Calculated properties

Cu5Zn2Sc2S8 [Pm] | r²SCAN | formation energy per atom: -0.99 eV/atom
orthorhombic lanthanum rhodium germanide LaRhGe [Pmmn, orthorhombic] | r²SCAN+rVV10 | formation energy per atom: -0.97 eV/atom
monoclinic NbO₂Br (niobium dioxide bromide) [P2₁/m, monoclinic] | r²SCAN+D4 | formation energy per atom: -2.38 eV/atom
triclinic barium silver sulfide Ba₃Ag₄S₅ [P-1, triclinic] | r²SCAN+rVV10 | formation energy per atom: -1.27 eV/atom
InPS4 [C2/m] | r²SCAN+rVV10 | formation energy per atom: -0.48 eV/atom
tetragonal lead titanium oxide Pb₃TiO₆ [I4mm, tetragonal] | rev-vdW-DF2 | formation energy per atom: -1.73 eV/atom
C-type scandia | r²SCAN | formation energy per atom: -3.86 eV/atom [experimental value: formation enthalpy = -1908 kJ/mol]
TmPdAs [Pnma] | r²SCAN | formation energy per atom: -1.31 eV/atom
tetragonal Cu₂WSe₄ (copper tungsten selenide) [I-42m, tetragonal] | HSE06+D3 | formation energy per atom: -0.27 eV/atom
Ca2YO2(PO4) [Cmc21] | r²SCAN | formation energy per atom: -3.29 eV/atom
tetragonal La₃Co₄Ge₂Si₂ [I4/mmm, tetragonal] | r²SCAN | formation energy per atom: -0.59 eV/atom
Cu3VO4 [I-42m] | r²SCAN+U | formation energy per atom: -1.28 eV/atom
orthorhombic tungsten nickel boride W₂NiB₂ [Immm, orthorhombic] | r²SCAN | formation energy per atom: -0.46 eV/atom
ZnAl2S4 [Fd-3m] | r²SCAN | formation energy per atom: -1.20 eV/atom
trigonal lutetium platinum hydride Lu₂PtH₂ [P-3m1, trigonal] | r²SCAN | formation energy per atom: -0.81 eV/atom
A15 Mo₃Sn | PBEsol | formation energy per atom: 0.02 eV/atom